First-principles data

Task: estimate the r2SCAN result for PuK3Si2O7 [Cmcm].
Answer: net magnetization 0.28 T